Simulation summary

Crystal & Symmetry & System & Theory & Remark & Result \\
\hline
slab model of the tetragonal Hf$_{0.5}$Zr$_{0.5}$O$_{2}$ (101) surface (P42/nmc, free-standing, 2 cation layers) & - & indexed using lattice parameters 3.6, 3.6 and 5.2 Å, alternating planes of hafnium and zirconium, uptake of 4 H$_{2}$O per 45 Å² cell on each face & one-shot HSE06 on r²SCAN+rVV10 orbitals and geometries & not checked against measurements; it may have no barrier to the lower form; only metastable & energy with respect to the bulk monoclinic (P21/c) phase and isolated H$_{2}$O at 0 K -23.9 meV per cation \\
monoclinic zirconium(IV) oxide & - & (Ti$_\text{Zr}$–Si$_\text{Zr}$) defect complex, charge +1, spin 1/2, about C1 symmetry, nucleus: O with 1 Si at 1.67 Å and 2 Zr at 2.46 to 2.64 Å, 2.14 Å from the atom with the most spin & HSE & a lower, rearranged state exists & principal component of A(¹⁷O) with the smallest absolute value -7.09 MHz; ¹⁷O HFC principal value A$_{ii}$ (second largest in magnitude) -8.27 MHz; largest-magnitude principal value of the ¹⁷O hyperfine tensor -208 MHz; core spin-polarisation contribution to A$_{iso}$(¹⁷O) 57.2 MHz \\
Sb-substituted anatase TiO$_{2}$ (I41/amd) ([Sb] = 9.1×10²⁰ cm⁻³, 3.12% of Ti sites) & - & periodically doped with neutral impurities, r2SCAN cell parameters from before doping, excluding SOC & TASK on r²SCAN geometries & not checked against measurements & doping-induced valence band edge shift (aligned at the host cores) -0.058 eV; spectral weight retained by the valence band edge 99 %; atom-projected weight of Sb at the valence band edge E$_{V}$ 0.1 %; change in CBM energy due to doping, with the host atom cores as reference 0.065 eV; unfolded spectral weight of the conduction band minimum 95 %; projection of the CBM state onto Sb 0.1 % \\
Ti(OH)F$_{2}$–OTi(OH)$_{3}$ + H$_{3}$O⁺(aq) (Ti–O acid hydrolysis, TiO$_{2}$ cluster model) & - & hydrolysis reaction, 3 additional explicit waters, etchant concentration 1 mol/L & LC-ωPBE-D3(BJ)/SMD//B3LYP-D4 & this method missed its lab check; the change with temperature is unreliable; the metal has fewer neighbors than in many solids, so may react far more easily than its film; the metal may hold too few waters; ωB97M-V's barriers on metals are below measured ones; forms with a further bridge, which can be much lower, were left out & common logarithm of the transition-state theory (TST) rate per bond per second in 1 molar etchant at 80 °C 6.5; common logarithm of the transition-state theory (TST) rate per bond per second in 1 molar etchant at 160 °C 7.2 \\
a-HfO$_{2}$-coated a-InGa$_{3}$Zn$_{2}$O$_{8}$ & - & Ga atom (bonded to 4 O at 1.84 to 1.87 Å; 2.4 Å from the defect's centre; 2.3 Å into the amorphous InGa3Zn2O8 from the interface) at an O vacancy with added H (charge +3; 4.2 Å into the amorphous InGa3Zn2O8 from the interface) in a stack & PBEsol ΔSCF on HSE06 geometries & atoms' shifts narrowly missed their lab check; one small model of the interface; includes a wider rearrangement of the stack; atoms move off their sites; the passivant doesn't stay bonded at the defect & defect-induced shift in the Ga 2p binding energy of the same atom 0.94 eV; initial-state Ga 2p binding energy shift relative to the same atom in the defect-free structure 0.94 eV; final-state component of the Ga 2p CLS vs. the same atom in the defect-free cell 0.00 eV \\
WCl5 adsorbed on bare monoclinic HfO2(001) & - & coverage 0.95 per nm², intact & r²SCAN+rVV10 & the surface is metastable, as it has a lower form; at best metastable, as a reacted form is lower in r2SCAN+rVV10 & slab deformation energy 2.13 eV; distortion energy of the adsorbate, E$_{dist}$,ads 1.37 eV; interaction energy of the strained adsorbate and surface in the distortion/interaction analysis -7.42 eV; change in nonlocal dispersion energy on adsorption -0.80 eV; change in zero-point vibrational energy on adsorption 0.04 eV; ω$_{max}$ of the adsorbate (harmonic) 393 cm-1 \\
Si-doped Σ27(115)[1$\bar{1}$0] STGB in fcc Cu & - & one impurity atom per 1.00 nm² & RPBE & the same calculation in r2SCAN missed its lab check & minimum segregation energy over all sites, relative to a substitutional site in bulk Cu (negative if bound) -0.11 eV \\
Cu(C$_{2}$H$_{5}$)(ads) → Cu(C$_{2}$H$_{4}$)(ads) + H(ads) on Al/Cu-terminated θ-CuAl$_{2}$(101) & - & - & rev-vdW-DF2 & this method puts whole depositions too far uphill & reaction energy with each species adsorbed separately 0.33 eV \\
the reaction CH3OH* → CH3O* + H* on Ru(10-15) precovered with 2.2 tmm per nm² & - & 1.35 nm² cell, tmm: trimethylenemethane & harmonic transition-state theory on rev-vdW-DF2 & this method missed its lab check on clean surfaces' barriers; the layer has a lower arrangement that the search missed; counts from the reactant's rearranged layer; the top may be too high, as its layer is in a higher form than the reactant's; the search may have missed a lower arrangement of the layer; any barrier to entering the layer is left out & log₁₀ of the reaction probability per gas-surface collision at 300 °C, without blocking by the layer -0.1 \\
cubic magnesium monoxide & Fm$\bar{3}$m & (V$_\text{O}$–Ti$_\text{Mg}$) defect complex, charge +1, spin 1/2, about C2v symmetry, nucleus: O with 6 Mg at 2.07 to 2.11 Å, 4.67 Å from the atom with the most spin, mean of 2 alike & r²SCAN on HSE06 geometries & - & oxygen-17 quadrupole coupling constant (QCC) -0.30 MHz; integrated spin magnetization in the atom's Voronoi volume -0.003 electrons \\
HfO$_{2}$:(Sc,P) in the polar Pca2₁ phase, on 6.25% and 6.25% of cation sites respectively & - & cell relaxed to zero stress, single Hf$_{28}$Sc$_{2}$P$_{2}$O$_{64}$ SQS, all units switched together through Pbcm, oxygen penetrating the cation planes & r²SCAN+rVV10 & - & mean displacement of the anion sublattice relative to the cation sublattice 0.821 angstrom; effective charge of an anion over its travel -2.06 e \\
Si-doped InSb (F-43m, 9.0×10²⁰ cm⁻³, 6.25% of Sb sites substituted) & - & neutral dopants in a periodic supercell, lattice constants fixed at the undoped r2SCAN+rVV10 values, without SOC & TASK on r²SCAN geometries & not checked against measurements & ε$_{v}$ − ε$_{F}$ for the undoped host with a jellium background at matched hole concentration 0.322 eV \\
diamond(100)-(2×1), with one H on each dimer atom, after replacing 11.9 H per nm² by Br & - & removal of one surface atom as CBr4(g), cell area 1.01 nm² & r²SCAN+rVV10 & not checked against measurements; a rebuilt layer, which a real surface needn't reach; an upper bound & minimum removal energy over the sites sampled, any ligands coming from the surface 5.10 eV \\
hexagonal carborundum & P6$_{3}$mc & wurtzite phase, under uniaxial tensile stress in the [0001] direction & r²SCAN & this method missed its lab check & tensile σ$_{ideal}$ (first true-stress peak) 48.2 GPa; ideal strength normalized by Young's modulus 0.084 \\
quartz (silicon(IV) oxide) & P3$_{2}$21 & (P$_\text{Si}$–C$_\text{O}$) defect complex, N↑ − N↓ equivalent to 0 μB at q = +3 and 1 μB at q = +2 & HISS & one charge is never the lowest (negative U); the pair isn't bound at some charges; an unsure charge correction; such values missed their lab check & vertical emission energy for radiative electron capture at charge state +3 4.04 eV; vertical optical ionization energy, hole to the valence band, initial charge state +3 4.93 eV \\
intermediate of the gas-phase ligand exchange Ta((CH3)3CN)(N(CH3)2)3 + BH3 → TaH((CH3)3CN)(N(CH3)2)2 + BH2N(CH3)2 & - & singlet state, old and new bonds both present & ωB97X-D3(BJ) & - & entropy minus the summed entropies of the isolated reactants, all at 1 bar and 298 K -162.6 J/(mol K); additional inter-reactant Ta–B bond distance 2.41 angstrom; Ta–B Mayer BO (additional inter-reactant bond) 0.28; Hirshfeld charge of the first reactant fragment 0.20 e \\
amorphous In-Zn oxide (In:Zn = 2:1) & - & O atom (bonded to 3 In at 2.08 to 2.16 Å), defect-free, quenched sample 4 & LAK on r²SCAN geometries & such values missed their lab check; a learned potential made the glass & ¹⁷O quadrupolar coupling constant C_Q 4.60 MHz \\
Si(100)-(2×1), with one H on each dimer atom & - & reaction Si-H* + Ge(NMe2)4 → Si-Ge(NMe2)3* + HNMe2 (ligand exchange on a hydrogen-ended surface), 1.18 nm² cell & r²SCAN+rVV10 & not checked against measurements & forward barrier from the adsorbed state 0.92 eV; energy of the activated complex with the isolated reactants taken as zero 0.25 eV; E$_{a}$,rev (from adsorbed products) 1.33 eV; overall kinetic barrier (largest E$_{later}$ − E$_{earlier}$ over all pairs of states, counting desorption) 0.92 eV \\
hexagonal gallium mononitride & - & (P$_\text{N}$–Li$_\text{Ga}$) defect complex, charge -1, spin 1/2, about C3v symmetry, nucleus: Ga with 3 N at 1.93 to 1.95 Å and 1 P at 2.24 Å, 2.24 Å from the atom with the most spin, mean of 3 alike & PBEsol on HSE06 geometries & the isotropic part lacks core polarization & ⁶⁹Ga isotropic hyperfine coupling -8.65 MHz; anisotropic part (A∥ − a$_{iso}$)/2 of the ⁶⁹Ga hyperfine interaction 4.44 MHz \\
film of HfO$_{2}$ on SiO$_{2}$-covered Si(001) & - & Si dangling bond (backed by two Si and one O) with Sb in place of the Si (charge 0; 0.3 Å into the Si from the Si/SiO2 interface at the channel's upper face; nearest its centre are Sb at 0.0 Å, O at 2.0 Å and Si at 2.5 Å) in a stack & PBEsol on HSE06 geometries & atoms' shifts narrowly missed their lab check; one small model of the interface & defect-induced Si 2p BE shift in the initial-state approximation (one atom, 4.0 Å from the defect center) 0.05 eV; defect-induced O 1s BE shift in the initial-state approximation (one atom, 4.0 Å from the defect center) 0.03 eV \\
clean Ti(0001) & - & Cl atom (in Cl4Mo; bonded to Mo, and to 3 Ti of the surface; one of 3 alike) of the adsorbed product of the step MoCl5 → MoCl4* + Cl*, surface coverage 0.84 nm⁻² & RPBE ΔSCF on r²SCAN+rVV10 geometries & not checked against measurements; the product may have lower forms & ΔBE(Cl 2p3/2) vs. Cl bonded to H in HCl(g) (adsorbate-free surface work function Φ added) -3.07 eV \\
the second transition state in the aqueous cleavage of the Si-N bond of SiF3-NHSi(OH)3 (a cluster model of silicon nitride) by water (helped by H3PO4) & - & 3 further explicit waters, etchant at 1 mol/L, associative path; at this point: H transfer & B3LYP-D4/C-PCM & - & distance between the central Si and the leaving N 1.779 angstrom; imaginary frequency (absolute value) 570 cm-1 \\
the transition state of the gas-phase ligand exchange NiCp(NO) + Al(CH3)3 → Ni(CH3)(NO) + Al(CH3)2Cp & - & singlet path, step 1 of 2 & ωB97X-D3(BJ) & spin-contaminated & imaginary frequency ν‡ (absolute value) 103 cm-1; additional inter-reactant Ni–Al bond distance 2.75 angstrom; Ni–Al Mayer BO (additional inter-reactant bond) 0.14; Hirshfeld charge of the first reactant fragment 0.14 e; magnitude of the summed atomic spin populations of the first reactant 0.00 \\
amorphous indium gallium zinc oxide with an atomic ratio of In:Ga:Zn = 1:2:1 & - & O atom (bonded to 3 Ga; 2.94 Å from the defect) at an O vacancy with one H 2.4 Å away (charge -1; as H on metal; the missing O was bonded to 3 Ga; the metals nearest to the vacant site are Ga at 1.4 Å, Zn at 2.0 Å, Ga at 2.3 Å, Zn at 3.0 Å and Ga at 3.2 Å) & r²SCAN & not checked against measurements; a learned potential made the glass; metals trap two of the electrons, and in HSE06 such forms are almost never as stable as charge +1; without the cell's charged background, about 0.2 eV higher per unit of positive charge; with the core hole its sign may differ & O 1s binding energy shift in the initial-state approximation, relative to the O mean in the pristine film 0.28 eV; change in the atom's initial-state O 1s binding energy on introducing the defect 0.31 eV \\